compound, system, theory, remark, "log10(θ) at adsorption-desorption equilibrium for the intact molecule, 250 °C, reactions ignored"
"methylated amorphous SiO2 (a model of SiOCH), with 2.8 Si-CH3 and 1.4 OH per nm²", "H2 adsorbed on a full inhibitor layer of (dimethylamino)trimethylsilane (bound by SiMe3(NMe2) + H* → SiC3H9* + C2H7N; 0.7 per nm²), 1.45 nm² cell, gas at 10 Pa", transition-state theory on optB88-vdW//r2SCAN+rVV10, r2SCAN+rVV10 missed its lab check on layers' densities and losses; one patch of a glass that a learned potential made; the slab may have a lower form, -6.4